optB88-vdW run on Mg₃Au₂Zn (P4/mmm, #123), Hg_{Au} center, 1 in 16 (remark: doubtful: it includes the strain energy of another functional's geometry) finished: substitution energy E_sub = 1.03 eV
r2SCAN+SOC run on La₃GaAl₃ (P1̄, #2), Ba_{La} center (14-fold site), 1 in 12 (remark: doubtful: the cells may differ in a second way, such as a distortion that only some of them made, so their differences needn't come from the stated change) finished: substitution energy E_sub = 0.81 eV
r2SCAN run on Co₈Pd (I4/mmm, #139) finished: a-axis lattice constant = 7.587 Å, length of lattice vector c = 3.549 Å
PBEsol run on NiZn₅ (Amm2, #38) finished: average DOS within approximately ±0.4 eV of the Fermi level = 0.311 states/eV per atom